DFT results

| crystal | symmetry | case | method | remark | anisotropic component (A∥ − A_iso)/2 of the ⁹¹Zr hyperfine tensor [MHz] |
|---|---|---|---|---|---|
| monoclinic ZrO₂ | P2₁/c | pair made of Y replacing Zr and Si replacing Zr (YZr–SiZr), charge 0, spin 1/2, about C1 symmetry, nucleus: Zr with 7 O at 2.03 to 2.28 Å, 4.24 Å from the atom with the most spin | r2SCAN on HSE06 geometries | a lower, rearranged state exists; the isotropic part lacks core polarization; in a test radical the isotropic part was over 25% off the all-electron value | -6.32 |
| HfZrO₄ | Pc | pair made of F replacing O and Al replacing Hf (FO–AlHf), polar orthorhombic phase, Hf and Zr in alternate (001) planes, charge -1, spin 1/2, on the O site with 2 Hf and 1 Zr at a mean 2.11 Å, about C1 symmetry, nucleus: Zr with 6 O at 2.05 to 2.25 Å and 1 F at 2.56 Å, with the most spin | hybrid DFT (HSE06) | hardly checked against measurements for such a metal; the orbital term is left out, and may be large; the isotropic part lacks core polarization | -16.7 |
| o-HfO₂ | Pca2₁ | pair made of Zr replacing Hf and Ti replacing Hf (ZrHf–TiHf), charge +1, spin 1/2, about C1 symmetry, nucleus: Zr with 7 O at 2.01 to 2.51 Å, part of the defect, 4.68 Å from the atom with the most spin | DD-PBE0 on HSE06 geometries | hardly checked against measurements for such a metal; a lower, rearranged state exists; the electron may be partly the host's own; the isotropic part lacks core polarization | -1.42 |
| AlN | - | pair made of Zr replacing Al and Zn replacing Al (ZrAl–ZnAl), charge +1, spin 1/2, about Cs symmetry, nucleus: Zr with 5 N at 2.03 to 2.93 Å, part of the defect, 4.98 Å from the atom with the most spin | hybrid DFT (HSE06) | the isotropic part lacks core polarization | -1.22 |
| α-Al₂O₃ | - | pair made of Zr replacing Al and C replacing Al (ZrAl–CAl), charge -1, spin 1/2, about C1 symmetry, nucleus: Zr with 7 O at 1.91 to 2.82 Å and 1 C at 2.24 Å, part of the defect, 2.24 Å from the atom with the most spin | hybrid DFT (HSE06) | this charge is never the stable one; the isotropic part lacks core polarization | -7.91 |
| ZrSiO₄ | I4₁/amd | pair made of an O vacancy and Al replacing Si (VO–AlSi), charge 0, spin 1/2, about Cs symmetry, nucleus: Zr with 7 O at 2.07 to 2.25 Å, 3.69 Å from the atom with the most spin | r2SCAN on HSE06 geometries | the isotropic part lacks core polarization; in a test radical the isotropic part was over 25% off the all-electron value | -9.70 |